Computed values

## hydroxylated wurtzite ZnO(0001), with 5.6 bridging OH per nm², N atom (in C6H18HfN3; bonded to 2 C and Hf, and to Zn of the surface; one of 2 alike) of the adsorbed product of the step O-H* + Hf(NMe2)4 → O-Hf(NMe2)3* + HNMe2, coverage 0.92 per nm²
r²SCAN on r²SCAN+rVV10 geometries results
remark: the slab has an unscreened polarization field; the product may have lower forms
CLS_max − CLS_min for N 1s over like atoms (initial state): 0.06 eV